Calculated properties

CuNiO(PO4) [C2/m] by r2SCAN => net magnetic moment μ 0.0 μB/atom
K3Na2Mg3H12 [R-3m] by r2SCAN => net magnetic moment μ 0.0 μB/atom
Hg3Cl2 [I4/mmm] by r2SCAN+D3 => net magnetic moment μ 0.0 μB/atom
BaMgSnS4 [I-4] by PBE => net magnetic moment μ 0.0 μB/atom
LiMgRhSi [F-43m] by r2SCAN => net magnetic moment μ 0.0 μB/atom
ordered TlBr0.25Cl0.75 [Pmmm] by r2SCAN+rVV10 => net magnetic moment μ 0.0 μB/atom
KRuO2F [I41/a] by r2SCANh => net magnetic moment μ 0.0 μB/atom
CuI [P3m1] by r2SCAN+D3 => net magnetic moment μ 0.0 μB/atom
Ra2MgTeO6 [Fm-3m] by r2SCAN => net magnetic moment μ 0.0 μB/atom
Sr2InTaO6 [P21/c] by r2SCAN => net magnetic moment μ 0.0 μB/atom
C15 NpFe2 by PBE => net magnetic moment μ 0.1 μB/atom; vs experimental value: saturation moment per atom = 0.867 μB (cubic Laves phase (MgCu2 type), magnetization)
Li8SiAs [R-3m] by PBE => net magnetic moment μ 0.0 μB/atom